According to r²SCAN with independent particles and HSE06's gap, calcite-type AlBO3 in R-3c (gap: HSE06, wavelength: 589, thickness: 500) has an IPA optical dielectric constant of 2.92.